{"formula": "ThCr4Al8", "sg": "I4/mmm", "case": "neutral Al vacancy (12-fold site), 26-atom supercell, referenced to the pure elements", "xc": "DFT (PBEsol)", "E_f [eV]": 2.87}
{"formula": "Hf2V2GeSi", "sg": "P4mm", "case": "neutral Si on the Ge site, 24-atom supercell, referenced to the pure elements", "xc": "DFT (PBEsol)", "E_f [eV]": -0.28}
{"formula": "SnSiGe2", "sg": "R3m", "case": "neutral Ge vacancy (next to 1 Si and 3 Sn), 28-atom supercell, referenced to the pure elements", "xc": "DFT (PBEsol)", "remark": "doubtful: it includes the strain energy of another functional's geometry", "E_f [eV]": 1.52}
{"formula": "TiN (titanium mononitride)", "case": "neutral O at an interstitial site, 32-atom supercell, N-rich conditions", "xc": "MACE-MPA-0 (machine-learned potential)", "E_f [eV]": 1.68}
{"formula": "Ga2Al2N3P", "sg": "P3m1", "case": "neutral Ga vacancy (4-fold site), 32-atom supercell, referenced to the pure elements", "xc": "DFT (r2SCAN)", "remark": "doubtful: it includes the strain energy of another functional's geometry", "E_f [eV]": 5.33}
{"formula": "Ge3Si", "sg": "R-3m", "case": "neutral Si vacancy, 72-atom cell, Si-rich", "xc": "DFT (LDA)", "remark": "doubtful: it includes the strain energy of another functional's geometry", "E_f [eV]": 2.65}
{"formula": "CoNiCu", "sg": "P3m1", "case": "neutral Cu-on-Co antisite, 27-atom cell, from the pure elements", "xc": "DFT (LDA)", "E_f [eV]": 0.06}
{"formula": "InAs (indium(III) arsenide)", "case": "neutral As vacancy, 32-atom supercell, As-rich conditions", "xc": "SevenNet-l3i5+D3(BJ) (machine-learned potential)", "E_f [eV]": 1.68}
{"formula": "HfZrSe4", "sg": "R-3m", "case": "neutral Se vacancy (next to 3 Hf, 3 Se and 1 Zr), 24-atom supercell, referenced to the pure elements", "xc": "DFT (PBEsol)", "E_f [eV]": 0.01}
{"formula": "B2 MgLu", "sg": "Pm-3m", "case": "neutral Lu vacancy, 32-atom supercell, Mg-rich conditions", "xc": "DFT (PBEsol)", "remark": "doubtful: it includes the strain energy of another functional's geometry", "E_f [eV]": 1.55}
{"formula": "TiSiC2", "sg": "P6_3mc", "case": "neutral Si on the C site (next to 3 Si and 1 Ti), 32-atom supercell, referenced to the pure elements", "xc": "AM05", "remark": "doubtful: it includes the strain energy of another functional's geometry", "E_f [eV]": 1.83}
{"formula": "HfZrTaSe6", "case": "neutral Se vacancy (next to 1 Hf and 2 Zr) in a sheet, 27-atom cell, from the pure elements", "xc": "PW91", "remark": "doubtful: it includes the strain energy of another functional's geometry", "E_f [eV]": 2.57}
{"formula": "M'-yttrium tantalate", "sg": "P2/c", "case": "neutral Li at an interstitial site, 24-atom supercell, referenced to the pure elements", "xc": "DFT (PBE)", "E_f [eV]": 0.97}
{"formula": "Al6As5Sb", "sg": "P3m1", "case": "neutral As self-interstitial, 36-atom supercell, referenced to the pure elements", "xc": "PET-OMat-S (machine-learned potential)", "E_f [eV]": 2.59}
{"formula": "MoSi3C4", "sg": "P3m1", "case": "neutral C vacancy (site 1 of 4), 32-atom cell, from the pure elements", "xc": "PET-OMAD-S (machine-learned potential)", "E_f [eV]": 0.58}
{"formula": "pyrite-type ruthenium oxide", "case": "neutral N at an interstitial site, 24-atom supercell, O-rich conditions", "xc": "DFT (PBEsol)", "E_f [eV]": 5.15}
{"formula": "GeSi3", "sg": "P2/m", "case": "neutral Si vacancy (next to 4 Si), 32-atom supercell, Si-rich conditions", "xc": "DFT (PBE)", "remark": "doubtful: it includes the strain energy of another functional's geometry", "E_f [eV]": 2.43}
{"formula": "InAlN2", "sg": "P3m1", "case": "neutral Al vacancy (site 2 of 2), 32-atom supercell, referenced to the pure elements", "xc": "DFT (PBEsol)", "E_f [eV]": 8.86}
{"formula": "Mo2Ag2Cu", "sg": "I4mm", "case": "neutral Ag on the Cu site, 25-atom supercell, referenced to the pure elements", "xc": "DFT (PBE)", "E_f [eV]": 0.51}
{"formula": "SnGeCSi5", "sg": "P1", "case": "neutral Ge on the C site, 32-atom supercell, referenced to the pure elements", "xc": "PET-OMAD-S (machine-learned potential)", "E_f [eV]": -1.31}
{"formula": "ScCl3 (scandium(III) chloride)", "sg": "R-3", "case": "neutral Cl vacancy, biaxially strained by +1.5% in the (0001) plane, supercell of 32 atoms, chlorine-rich", "xc": "PBE+D3(BJ)", "E_f [eV]": 3.90}
{"formula": "Ca3LaSi8", "sg": "P-4m2", "case": "neutral O interstitial, 24-atom cell, from the pure elements", "xc": "DFT (PBE)", "E_f [eV]": -3.14}
{"formula": "AgHgAsS3", "sg": "Cc", "case": "neutral S vacancy (next to 2 Ag, 1 As and 1 Hg), 36-atom supercell, referenced to the pure elements", "xc": "DFT (r2SCAN)", "E_f [eV]": 1.78}
{"formula": "HfTiTa2Si8", "sg": "Pm", "case": "neutral Si vacancy (site 5 of 8), 24-atom supercell, referenced to the pure elements", "xc": "DFT (r2SCAN)", "E_f [eV]": -0.48}
{"formula": "GaAlAs2", "sg": "P2/m", "case": "neutral Ga vacancy, 32-atom supercell, referenced to the pure elements", "xc": "SevenNet-0 (machine-learned potential)", "E_f [eV]": 1.29}
{"formula": "Pb3Se2Te", "sg": "Immm", "case": "neutral Pb vacancy (site 2 of 2), 30-atom cell, from the pure elements", "xc": "DFT (LDA)", "remark": "doubtful: it includes the strain energy of another functional's geometry", "E_f [eV]": 2.14}
{"formula": "MnSb2Se4", "sg": "P-1", "case": "neutral Sb self-interstitial, 28-atom supercell, referenced to the pure elements", "xc": "DFT (LDA)", "remark": "not the ground state; doubtful: it includes the strain energy of another functional's geometry", "E_f [eV]": 0.90}
{"formula": "WMoN2", "sg": "P3m1", "case": "neutral Mo vacancy (site 2 of 2), 32-atom supercell, referenced to the pure elements", "xc": "MACE-MPA-0 (machine-learned potential)", "remark": "doubtful", "E_f [eV]": 0.12}
{"formula": "InAl2AsSb2", "sg": "I-4m2", "case": "neutral As vacancy, 30-atom supercell, referenced to the pure elements", "xc": "WC", "remark": "doubtful: it includes the strain energy of another functional's geometry", "E_f [eV]": 3.22}
{"formula": "NaCu2", "sg": "Fd-3m", "case": "neutral Cu vacancy, 48-atom cell, Cu-rich", "xc": "optB88-vdW", "remark": "doubtful: it includes the strain energy of another functional's geometry", "E_f [eV]": 0.78}
{"formula": "MgZn3O4", "sg": "Pm-3m", "case": "neutral O vacancy (next to 2 Mg and 4 Zn), 32-atom supercell, referenced to the pure elements", "xc": "DFT (PBEsol)", "E_f [eV]": 4.80}
{"formula": "IrPtAl2", "sg": "P4/mmm", "case": "neutral Al on the Pt site, 32-atom supercell, referenced to the pure elements", "xc": "r2SCAN+rVV10", "remark": "doubtful: it includes the strain energy of another functional's geometry", "E_f [eV]": 1.94}